According to DFT-r2SCAN, a free-standing 1.89 nm thick (111) film of Al3Sc (Pm-3m) (8 atomic layers, with 3.5 N atoms/nm² adsorbed in an ordered layer on the top face) (remark: not checked against measurements) has a surface binding energy per adsorbed N atom with respect to ½ N₂ (negative if favourable, not ZPE-corrected) of -1.42 eV.
At the rev-vdW-DF2 level, the reaction MoOCl* → MoO* + Cl* on Si-terminated Mo3Si(110) (remark: this method puts whole depositions too far uphill) shows a ΔE of reaction with adsorbates at infinite separation of 0.60 eV.
According to RPBE at r²SCAN's lattice, a defect pair of interstitial H and Hf substituting for Ga in beta-gallium oxide (charge 0, at a 6-fold site of Ga, Cs symmetry, local vibrational mode: the highest of 3) has a vibrational wavenumber in the harmonic approximation using a cell with 80 sites and a single k point of 1533 cm^-1.
At the r²SCAN+rVV10 level, wurtzite Al₀.₇₅Sc₀.₂₅N with Hf on 2.08% of the cation sites and C on 2.08% of the anion sites (zero stress, single Al₃₅Sc₁₂HfCN₄₇ SQS, monodomain state) (remark: this method missed its lab check) shows a piezoelectric modulus d33 of 17.2 pm/V, a piezoelectric modulus d31 of -6.2 pm/V, a piezoelectric modulus d15 of -2.4 pm/V and a substrate-clamped piezoelectric response d33,f along c of 10.31 pm/V.
At the DFT-r2SCAN level, a pair of substitutional W and Cl atoms on the Cu sublattice of cubic Cu (copper) (Fm3̄m) (separated by 4.92 Å in a supercell with 108 lattice sites, nominal site-to-site distance 5.05 Å, 1 host atom adjacent to both) shows a V_rel(pair) − ΣV_rel(isolated defects) of 0.2 Å³, a largest shift in position of any host atom of 0.11 Å, a partial charge on tungsten from Bader analysis of 0.57 e, a shortest W-Cu interatomic distance of 2.51 Å, a displacement of W from the ideal lattice site of 0.02 Å and a partial charge on chlorine from Bader analysis of -0.60 e.
According to r²SCAN+rVV10, zinc-doped TiO₂ anatase (1 Zn in place of titanium and 1 vacant oxygen site in 12 formula units) (lowest-energy configuration found, relaxed to zero stress, space group Cm) (remark: not checked against measurements) has an average Ti bond length of 1.928 Å, a shortest Ti–ligand distance of 1.776 Å, an effective coordination number (ECN) of titanium of 5.6, a maximum deviation of titanium from its ideal crystallographic position of 0.25 Å, an average Zn bond length of 1.985 Å and a shortest Zn–ligand distance of 1.896 Å.
At the RPBE level, the Pd atom at the Cu/Ta₂N coincidence interface with Cu(111) parallel to Ta-terminated trigonal Ta₂N(0001) (1 solute per 0.72 nm², 13:9 surface unit cell match, twist angle 13.9°, Ta₂N strain -1.2% and -1.2%) (remark: not checked against measurements; an idealized interface, with no sites tried inside the Ta2N) shows a segregation energy at the most stable site, relative to a substitutional site in bulk Cu (negative = favorable segregation) of -0.12 eV.
According to PBEsol on HSE06 geometries, F on a lattice site in cubic diamond (carbon) (charge -1, spin 1, about C3v symmetry, nucleus: C with 4 C at 1.46 to 1.55 Å, 1.46 Å from the atom with the most spin, mean of 3 alike) has a ¹³C isotropic hyperfine parameter a_iso of -8.30 MHz, a dipolar part of the ¹³C hyperfine interaction, (A∥ − A_iso)/2 of 0.58 MHz and a Voronoi spin population of the atom of 0.001 electrons.